Within DFT (r2SCAN), Ra2PoO5 in C2/c is found to have a 6p-projected electron count per Po site in the occupied bands of 1.3, a barycentre of the filled part of the Po 6p band referenced to the valence band edge E_v of -4.01 eV, a 2p-projected electron count per O site in the occupied bands of 5.1 and a barycentre of the filled part of the O 2p band referenced to the valence band edge E_v of -1.43 eV. Ag5TeSe4 in #2 was studied in DFT (r2SCAN), where its 4d-projected electron count per Ag site in the occupied bands equals 9.8, its band center ε_4d − E_F of occupied Ag states equals -4.17 eV, its 5s-projected electron count per Te site in the occupied bands equals 2.0, its band center ε_5s − E_F of occupied Te states equals -11.47 eV, its 5p-projected electron count per Te site in the occupied bands equals 3.5 and its band center ε_5p − E_F of occupied Te states equals -4.01 eV.